DFT results

Formula	Space group	Theory	Result
monoclinic FrAlPo2	C2/c	r2SCAN+rVV10	volume 43 A^3/atom
CrMnInC	P-3m1	r²SCAN	shortest Mn–C distance 2.02 angstrom; shortest Cr–C distance 2.03 angstrom; shortest Mn–In distance 2.89 angstrom